Computed values

* M-yttrium tantalate [C2/c, no. 15], Sr on the Ta site, 1 in every 4 substituted: optB86b-vdW total magnetic moment per cell 3 Bohr magnetons, maximum spin magnetic moment on a single atom 0.456 Bohr magnetons
* Ni3AsS, (010)-oriented film, ≈13-Å-thick layer with the outermost S substituted by O, indices in the ordered crystal's lattice basis: GAM WF 4.78 eV
* ZrSnTe4 [Imma, no. 74], (110)-oriented surface, 14.0 Å thick: DFT-HSE06 calculated bandgap energy 0.00 eV
* zinc-blende beryllium telluride, S on the Te site, 1 in every 27 substituted: vdW-DF-cx calculated maximum gap around the Fermi energy 1.943 eV, calculated HOMO-LUMO gap 1.943 eV [measured: undoped BeTe (F-43m): band gap 2.8 eV]
* PtAg3 [R-3m, no. 166], (11-20)-oriented surface, 4.2 Å thick: DFT-PBEsol γ_surf 1.53 J m-2
* Ta6CrRu [I4/mmm, no. 139], (100)-oriented surface, 6.7 Å thick: DFT-HSE06 WF 4.74 eV
* Ca2Al2Se5 [P-3m1, no. 164], neutral Se self-interstitial, vs. pure elements, 36 atoms/cell: HSE06+D3(BJ) (remark: doubtful: it includes the strain energy of another functional's geometry) formation enthalpy 1.14 eV
* LiBiF4 [I41/a, no. 88], (101)-oriented surface, 14.3 Å thick: r²SCAN+D4 γ_surf 0.66 J m-2
* Cs2ZnS2 [Ibam, no. 72], Ba on the Cs site, 1 in every 12 substituted: DFT-PBEsol (remark: doubtful: the moment doesn't fit the electron count, so bands are partly filled on this k-mesh) total magnetic moment per cell 0.889 Bohr magnetons, maximum spin magnetic moment on a single atom 0.114 Bohr magnetons
* orthorhombic AgCNS [Pnnm], Mo substituting for Ag, 1 in 8: AM05 calculated HOMO-LUMO gap 0.381 eV
* Cd2ZnSe3, (110)-oriented film, ~8 Å thick ({21-30} of the parent hexagonal lattice), outermost Se replaced by Te: DFT-PBEsol E_vac − E_VBM 5.67 eV
* CsNaTe [P4/nmm, no. 129], (100)-oriented surface, 7.9 Å thick: DFT-HSE06 γ_surf 0.28 J m-2
* Y3MnAl3Si2 [P-62m, no. 189]: PBEsol+DMFT (remark: not the ground state) maximum long-time d-shell magnetic moment in the paramagnetic phase 2.334 Bohr magnetons, largest instantaneous d-shell moment m_inst 2.798 Bohr magnetons
* LaMnSbO6 [P312, no. 149], (11-20)-oriented surface, 5.1 Å thick: DFT-PBEsol E_vac − E_CBM 4.97 eV
* ZrTaN3 [Pnma, no. 62]: DFT-HSE06 calculated bandgap energy 0.47 eV
* BaAu2Al3 [C2/m, no. 12], (110)-oriented surface, 4.2 Å thick: MS0 calculated bandgap energy 0.00 eV
* Ru2AgCu3 [Amm2, no. 38]: DFT-PBEsol volume 13.2 Å³ per atom
* Ti2CAs [R-3m, no. 166]: PET-OMAD-S (machine-learned potential) (remark: doubtful: it relaxed to a cell whose proportions differ from the given one's by over 8%) lowest zone-centre optic mode frequency (negative when imaginary) 142.6 cm^-1
* NaSrLaF6 [P3], O substituting for F (next to 8 F, 1 La, 1 Na and 2 Sr), 5.56% O: DFT-HSE06 calculated maximum gap around the Fermi energy 4.049 eV, calculated HOMO-LUMO gap 3.733 eV, total magnetic moment per cell 1 Bohr magnetons, maximum spin magnetic moment on a single atom 0.911 Bohr magnetons
* CdZn4S4Se [I-4m2], P substituting for Se, 1 in 5: DFT-HSE06 calculated maximum gap around the Fermi energy 2.450 eV, calculated HOMO-LUMO gap 0.000 eV
* PtSbTe [P213, no. 198], (001)-oriented surface, 9.8 Å thick: DFT-PBEsol electronic DOS in a window of about ±0.2 eV centered on the Fermi energy 0.380 states/eV per atom
* AuSb [R-3m, no. 166], (11-20)-oriented surface, 8.2 Å thick: DFT-PBEsol electronic DOS in a window of about ±0.2 eV centered on the Fermi energy 0.369 states/eV per atom
* YSc2N3 [P21/m], (100) surface, 11.3 Å film: DFT (LDA) (remark: doubtful: it includes the strain energy of another functional's geometry) γ_surf 3.05 J m-2
* InB4P5 [Cm, no. 8], neutral P self-interstitial, cell size N_atoms = 30: GFN1-xTB (tight binding) electronic DOS in a window of about ±0.4 eV centered on the Fermi energy 0.076 states/eV per atom